Computed values

Within PBEsol, rhombohedral Cl6 K1 La1 Li2 in R3, #146 (remark: doubtful) is found to have a hole eff. mass (directional harmonic avg.) of 2.989 m₀.

Within HSE06, orthorhombic Ag2 Nb1 V3 W2 in Pmm2, #25 (at p = 3 GPa) is found to have a computed electronic band gap of 0.00 eV.

Within r2SCAN, rhombohedral Al3 In4 P6 Sb1 in R3m, #160 is found to have a V/N of 24.7 Å³/atom.

trigonal Al1 B1 N2 in P3m1, #156 (ε<sub>biax</sub> = +0.75% in the (0001) plane) was studied in PET-OMat-S (machine-learned potential), where its E<sub>strain</sub> equals 1.506 meV/atom and its average in-plane stress (tensile positive) equals 3.790 GPa.

Within PBEsol, trigonal Pd2 Sc1 Te3 in P-3m1, #164 is found to have a lowest ω<sub>opt</sub>(Γ) (< 0 if imaginary) of 30.09 cm⁻¹.

Within r2SCAN+D3(BJ), trigonal Nb2 S3 Se3 V1 in P3m1, #156 is found to have a net magnetization of 0.13 μB/atom.

Within r2SCAN, tetragonal Cd1 Na2 Se4 Si1 in I-42m, #121 is found to have a hole eff. mass (directional harmonic avg.) of 1.119 m₀.

Within PET-OMAD-S (machine-learned potential), tetragonal Al4 Ga1 N2 P3 in I-4m2, #119 is found to have an elastic constant C<sub>44</sub> of 73.05 GPa, a ν (Hill average) of 0.294, an estimated Vickers hardness (empirical correlation) of 8.092 GPa, a longitudinal acoustic velocity (polycrystalline average) of 7.628 km/s, a polycrystalline shear wave velocity of 4.120 km/s and a Debye characteristic temperature from elastic data of 546.7 K.